Calculated properties

Q: What does r2SCAN on HSE06 geometries give for magnesium at the zinc position adjacent to a zinc vacancy defect in B4 ZnO (charge 0, spin 1, about C1 symmetry, nucleus: Zn with 4 O at 1.94 to 2.01 Å, 2.01 Å from the atom with the most spin) (remark: the isotropic part lacks core polarization)?
A: The a_iso(⁶⁷Zn) is -9.74 MHz and the ⁶⁷Zn dipolar hyperfine coupling T (A∥ = a_iso + 2T) is -1.08 MHz.